DFT results

[r²SCAN] Si₃Ge (P-4m2) doped with 3.8×10²⁰ cm⁻³ phosphorus (1.04% of the Si sites), ordered alloy, periodic array of neutral dopants, site beside 4 Si, at the undoped r2SCAN lattice, site symmetry -42m (remark: the same calculation in HSE06 missed its lab check; another form is close in energy, and other methods may prefer it): change in the electron optical mass on including SOC (rigid bands of the undoped host filled with as many electrons) = 0.0 %
[HSE06 on r2SCAN+rVV10 geometries] polar orthorhombic (Pca21) ZrO2 with Ba on 6.25% of the cation sites and compensating vacancies on 3.12% of the O sites, (111) film at 0% biaxial strain, one quasi-random Zr30Ba2O62 cell, lowest unconstrained path found for polarization reversal in 32 formula units: calculated band gap E_g (at the transition state) = 5.24 eV
[r2SCAN molecular dynamics] (100) germanium substrate, originally bare with buckled dimers in a p(2×2) pattern, that has taken up 12.5 × 10¹⁴ Br atoms cm⁻², recoil ejection of GeBr2 from the surface, T = 0 K, supercell area 1.28 nm², outward normal recoil of the whole GeBr₂ species, with its Ge atom 1.57 Å deeper than the topmost atom and 2 Ge–Ge bonds to the surface (remark: not checked against measurements): estimated kinetic energy of outward center-of-mass motion of escaped GeBr₂ for a recoil of 3.29 eV = 0.16 eV
[RPBE] Cl migration in bulk fcc Cu (remark: the same calculation in r2SCAN missed its lab check): Arrhenius activation energy for diffusion, including any point-defect formation term = 1.24 eV
[r²SCAN] diffusion of the pair of substitutional Fe and a vacancy on Ti sites along the Σ3 (112)[1-10] symmetric tilt grain boundary in rock-salt TiN (remark: not checked against measurements): migration barrier along [1-10] = 2.68 eV, migration barrier along [11-1] = 4.09 eV, migration barrier along the easiest direction, referenced to bulk = -0.54 eV, migration barrier in the easiest direction minus the bulk's, plus the segregation energy = -1.95 eV
[r2SCAN+rVV10] amorphous Si₃N₄ with surface NH₂ (4.3 nm⁻²) and NH (4.3 nm⁻²), band of the symmetric C-H stretch of CH3 bonded to Si (3 modes per cell) at the reacting site after the step N-H* + SiMe3(NMe2) → N-SiMe3* + HNMe2, A_cell = 1.2 nm² (remark: such values missed their lab check in r2SCAN+rVV10; one small patch, and a learned potential made the glass; the product may have lower forms): minimum harmonic wavenumber among the band's modes = 2995 1/cm, upper end of the band's harmonic frequency range = 3008 1/cm
[LAK on r2SCAN geometries] In2O3 (Ia-3) with Tl on 1.56% of the In sites (4.8×10²⁰ cm⁻³), periodic array of neutral dopants, site beside 6 O, at the undoped r2SCAN lattice, site symmetry 2, no spin-orbit coupling (remark: not checked against measurements; another form is close in energy, and other methods may prefer it): number of itinerant carriers in the host bands per dopant = 0.00
[r2SCAN on HSE06 geometries] cubic Y2O3 (Ia-3), Ge on Y's site next to interstitial H, charge +1, spin 1/2, on the Y site with 6 O at a mean 2.28 Å, about C1 symmetry, nucleus: Y with 6 O at 2.22 to 2.33 Å, 3.71 Å from the atom with the most spin (remark: this charge is never the stable one): net spin within the atom's Voronoi cell = 0.008 electrons
[r2SCAN with semicore states] amorphous indium gallium oxide with an atomic In:Ga ratio of 2:1, O atom (bonded to 3 In and 1 Ga at 1.86 to 2.50 Å), melt-quench model no. 4, without defects (remark: such values missed their lab check; a learned potential made the glass): C_Q(¹⁷O) = -3.20 MHz
[DD-RSH-CAM] cubic zinc sulfide, niobium dopant on a zinc site (NbZn): emission FWHM at 300 K for electron capture in charge state +2 = 0.36 eV
[r²SCAN] heavily sulfur-doped GaP (F-43m, 1.5×10²¹ dopant atoms/cm³ on 6.25% of the phosphorus sites), neutral dopants in a periodic supercell, undoped r2SCAN lattice parameters, without SOC (remark: not checked against measurements): penetration of the Fermi level into the rigid conduction band of the undoped host filled with as many electrons = 0.309 eV, DOS(E_F) of the pristine host under equivalent rigid-band electron doping = 9.7e+21 per eV per cm³
[optB88-vdW//rev-vdW-DF2] CHC(O)CC(CH)O adsorbate on Ir(100) (remark: the same calculation in rev-vdW-DF2 missed its lab check): reaction energy to form it from the gases CH₄, H₂O and H₂ = 5.16 eV
[PBEsol on r2SCAN geometries] initially bare amorphous HfO2, then modified (added HBr: 0.8 per nm²), recoil ejection of OH from the surface, kick along the outward normal to the group OH as a whole, which has 2 O-Hf bonds to the surface and whose O lies 1.17 Å below the highest atom, 1.19 nm² cell at 0 K (remark: not checked against measurements; a learned potential made the glass): ΔE for removal of neutral OH to infinity (all atoms frozen) = 6.78 eV
[harmonic transition-state theory on r2SCAN+rVV10//rev-vdW-DF2] CH₃CH₂I(ads) → CH₃CHI(ads) + H(ads) on Ru(0001) at a CH₃ precoverage of 5.9 nm⁻², lateral cell area: 1.02 nm² (remark: the same calculation in rev-vdW-DF2 missed its lab check on clean surfaces' barriers; an adsorbed state may be short-lived; the barrier may be too high, as the path starts above the reactants' lowest state): 300 °C reverse rate constant per site at unit coverages, log10(k/s⁻¹) = 7.3
[PBEsol on r2SCAN geometries] TiSi (Pnma), dissolved Mo, rich limits set by the pure elements or spontaneous vacancies, ignoring other compounds (remark: not checked against measurements): Ti-rich equilibrium activation enthalpy of interstitial diffusion, with its most stable site as the zero of energy = 5.05 eV, Si-rich equilibrium activation enthalpy of interstitial diffusion, with its most stable site as the zero of energy = 6.76 eV
[rev-vdW-DF2] reaction MoCp(CO)2(NO)* → MoCp(CO)(NO)* + CO* on Mo(110) precovered with 4.6 NH per nm², lateral cell area: 1.75 nm² (remark: this method missed its lab check on clean surfaces' barriers; an adsorbed state may be short-lived): activation energy from the adsorbed reactant = 0.44 eV